According to DFT-r2SCAN, the (010) surface of laffittite (AgAsHgS$_{3}$) (terminated by S over Hg) has a filled surface states above valence top of 0.25 eV and a tensile surface stress averaged over directions of -0.3 N/m.

According to DFT-r2SCAN, MgO$_{2}$Zn (110) (space group Pmc2$_{1}$, #26) (terminated by MgO2Zn over MgO2Zn) has a filled surface states above valence top of 0.34 eV and a tensile surface stress averaged over directions of -1.2 N/m.